DFT results

Formula, System, Theory, Remark, Mean F-Ti ICOHP for added F bonded to 2 Ti [eV], Mean F-Ti bond order (ICOBI) for added F bonded to 2 Ti
fluorinated anatase TiO2(001) (F_term = 4.7 nm⁻²) after exchanging 3.1 O nm⁻² for 2 F each, 1.28 nm² cell, r2SCAN+rVV10, "a rebuilt layer, which a real surface needn't reach; from a provisional projection", -3.30, 0.39